Task: estimate the HSE06-D3(BJ) on r2SCAN+rVV10 geometries result for a bilayer of GaSe-type GaInS2 (S-In-Ga-S from the bottom) on GaSe midway between AbbA BccB and AbbA CaaC stacking (sites labeled bottom to top, uppercase for anions and lowercase for cations, strained to the same lattice parameter) (remark: not checked against measurements; sensitive to the layer spacing, which this method didn't relax).
Answer: total energy minus that of the AbbA BccB stacking sequence 19.48 meV per unit cell

Task: estimate the optB86b-vdW result for a GaSe homobilayer, both layers in the same orientation, stacked AbbA AbbA (anion sites in capitals, lowest plane first, at a biaxial strain of +2%) (remark: not checked against measurements; sensitive to the choice of valence shells).
Answer: total energy minus that of the AbbA BccB stacking sequence 78.06 meV per unit cell and perpendicular distance between facing atomic planes of neighbouring layers 3.849 angstrom